Calculated properties

1. Ca2Cu3In5 (space group Cmc21): r2SCAN meta-GGA cell volume per atom 21 Å³ per atom